{"compound": "Lu3Cu3Ga8", "space_group": "Immm", "system": "(001) surface", "method": "the study of adsorption in HSE06+D4 (starting from r2SCAN's structures)", "E_ads(S) from HSE06+D4 [eV]": -2.61}
{"compound": "InAg₃Ca₄", "space_group": "Pmm2", "system": "(001) facet", "method": "the study of adsorption in HSE06+D4 (starting from r2SCAN's structures)", "E_ads(S) from HSE06+D4 [eV]": -2.739}